HSE06 run on AuAg2In2 in I4mm (remark: doubtful: the k-mesh, or the interpolation on it, may be too coarse) finished: density of electronic states g(E) within roughly 0.2 eV on either side of the Fermi level = 0.295 states/eV per atom